Simulation summary

Ni5Cu3In4 (P3m1), Pb substituting for In (next to 3 Cu, 3 In and 8 Ni), 1 in 12
functional: HSE
remark: doubtful: it includes the strain energy of another functional's geometry
substitution energy E_sub: 0.8 eV

Hf3Zr2C3N2 (Cm, No. 8), S-on-C substitution (S(C)) (site 1 of 3), substituted fraction x = 1/9
functional: SCAN+rVV10
remark: doubtful: it includes the strain energy of another functional's geometry
substitution energy E_sub: 0.1 eV

PbTe3 (lead telluride) (P4/nmm, No. 129), Se-on-Te substitution (Se(Te)) (next to 6 Te), substituted fraction x = 1/24
functional: GGA-PBEsol
remark: doubtful
substitution energy E_sub: 0.1 eV

CrPO5 (Cc, No. 9), W-on-Cr substitution (W(Cr)), substituted fraction x = 1/4
functional: r2SCAN+rVV10
remark: doubtful: it includes the strain energy of another functional's geometry
substitution energy E_sub: -2.2 eV

Th-Ir-Al compound ThIrAl (P31m, No. 157), Ni-on-Ir substitution (Ni(Ir)) (next to 3 Al and 6 Th), substituted fraction x = 1/9
functional: r2SCAN+rVV10
substitution energy E_sub: 1.2 eV

Ni5GeSi (P4/mmm, No. 123), Sn-on-Ge substitution (Sn(Ge)), substituted fraction x = 1/4
functional: PET-OMAD-S (machine-learned potential)
substitution energy E_sub: 0.5 eV

V2IrCoGe2 (Pm), Pd substituting for Ir (site 3 of 4), 1 in 8
functional: LDA
remark: doubtful: it includes the strain energy of another functional's geometry
substitution energy E_sub: 0.7 eV

Zr2MoSi2 (zirconium molybdenum silicide) (P4/mbm, No. 127), In-on-Si substitution (In(Si)), substituted fraction x = 1/12
functional: PET-OMat-S (machine-learned potential)
substitution energy E_sub: 2.5 eV

Ga3AlBAs5 (Imm2, No. 44), Be-on-Al substitution (Be(Al)), substituted fraction x = 1/5
functional: GGA-PBEsol
substitution energy E_sub: 0.6 eV

Ag2Bi2O2SSe (P4mm, No. 99), Sb-on-Bi substitution (Sb(Bi)) (site 2 of 2), substituted fraction x = 1/8
functional: optPBE-vdW
remark: doubtful: it includes the strain energy of another functional's geometry
substitution energy E_sub: 0.2 eV

Ti2Sn (P63/mmc), Be substituting for Sn, 1 in 12
functional: HSE
remark: doubtful
substitution energy E_sub: 1.2 eV

KTlTe5 (Cm), Hg substituting for Tl, 1 in 4
functional: GGA-PBEsol
substitution energy E_sub: 0.8 eV

Sr-Mg-Zn compound Sr5Mg4Zn (P4/mmm, No. 123), Ga-on-Zn substitution (Ga(Zn)), substituted fraction x = 1/4
functional: r²SCAN
substitution energy E_sub: -0.6 eV

Hf2ZrS3Se3 (R3, No. 146), Bi-on-Zr substitution (Bi(Zr)), substituted fraction x = 1/4
functional: HSE
remark: doubtful: it includes the strain energy of another functional's geometry
substitution energy E_sub: 5.2 eV

Rh2CuAl (P4/mmm), Hg substituting for Al, 1 in 8
functional: HSE
remark: doubtful: it includes the strain energy of another functional's geometry
substitution energy E_sub: 3.4 eV

B1 scandium monosulphide, In-on-Sc substitution (In(Sc)), substituted fraction x = 1/27
functional: HSE
substitution energy E_sub: 3.8 eV

In5Al2Sb7 (indium aluminum antimonide) (Imm2, No. 44), Si-on-Sb substitution (Si(Sb)) (site 3 of 4), substituted fraction x = 1/14
functional: SevenNet-0+D3(BJ) (machine-learned potential)
substitution energy E_sub: 0.7 eV

Ti-Ag compound Ti2Ag (I4/mmm, No. 139), Sb-on-Ti substitution (Sb(Ti)), substituted fraction x = 1/18
functional: vdW-DF-cx
remark: doubtful: it includes the strain energy of another functional's geometry
substitution energy E_sub: -0.4 eV

K2AuP (potassium gold phosphide) (Cmcm, No. 63), Hg-on-Au substitution (Hg(Au)), substituted fraction x = 1/8
functional: LDA
remark: doubtful: it includes the strain energy of another functional's geometry
substitution energy E_sub: 1.0 eV

InGa3Te3Se (P3m1), Bi substituting for Se, 1 in 4
functional: PBEsol+D3
remark: doubtful: it includes the strain energy of another functional's geometry
substitution energy E_sub: 1.7 eV

Au7Al5 (C2/m), Tl substituting for Al (12-fold site), 1 in 15
functional: HSE
substitution energy E_sub: 1.7 eV

Hf4SnC2Se (P-6m2, No. 187), S-on-Se substitution (S(Se)), substituted fraction x = 1/4
functional: r²SCAN
substitution energy E_sub: -0.7 eV

Au-Ga-Bi compound Au9Ga2Bi (P6/mmm, No. 191), Zn-on-Ga substitution (Zn(Ga)), substituted fraction x = 1/6
functional: GGA-PBEsol
substitution energy E_sub: 0.0 eV

Sc2In2AlN5 (R-3m), Ti substituting for Sc, 1 in 8
functional: LDA
remark: doubtful: it includes the strain energy of another functional's geometry
substitution energy E_sub: 1.3 eV